Calculated properties

* NiCoHfSi2 (space group I-4m2): DFT (PBEsol) net magnetization 0.05 μB/atom
* MnAu (space group Pm-3m), on the lattice of MnHg: DFT-LDA DOS near E_F (about ±0.4 eV) 0.647 states/eV per atom, maximum site-projected spin moment 3.841 μB; vs experiment: unstrained MnAu (CsCl type, tetragonally distorted at room temperature, P4/mmm): ordered moment = 4.6 μB (for Mn, extrapolated to 0 K)
* MoNbSe4 (space group P-6m2), +1.6% biaxial strain in the (0001) plane: PBE+D3(BJ) DOS near E_F (about ±0.2 eV) 0.476 states/eV per atom, total energy per atom referenced to zero strain 6.020 meV atom⁻¹, mean biaxial stress (tension positive) 3.081 GPa
* NbHfO4 (space group P-4m2): MACE-MPA-0 (machine-learned potential) single-crystal elastic constant C11 354.8 GPa, single-crystal elastic constant C12 249.4 GPa, single-crystal elastic constant C13 90.15 GPa, single-crystal elastic constant C33 287.3 GPa, single-crystal elastic constant C44 -53.15 GPa
* Pd2GeSi (space group P2_1/m): DFT (r2SCAN) d_min(Pd–first shell) 2.425 angstrom, first-shell Pd bond distance (max.) 3.097 angstrom
* Zn2CdMgSe4 (space group Cm): GLLB-SC m_e* 0.14 mₑ
* cubic ZrSrO3 (space group Pm-3m), at 6 GPa: DFT-LDA calculated band gap 3.33 eV
* NbHfSr2O6 (space group P4/mmm): DFT (PBE) average volume per atom 13.8 Å³ per atom
* CV2 (space group P-3m1), +0.75% (0001) biaxial strain: MACE-MPA-0 (machine-learned potential) total energy per atom referenced to zero strain 1.442 meV atom⁻¹, mean biaxial stress (tension positive) 2.802 GPa
* SrInN (space group P4_2/mmc): DFT (PBE) average volume per atom 22.7 Å³ per atom
* VN (space group P6_3/mmc): MS2 DOS near E_F (about ±0.2 eV) 0.432 states/eV per atom, average electron speed at the Fermi level 2.679 10⁵ m/s, energy relative to the rock-salt phase -100.0 meV atom⁻¹
* Ga2YN3 (space group P-3m1): r2SCAN+rVV10 (remark: doubtful) direction-averaged hole mass m_h (harmonic mean) 0.714 mₑ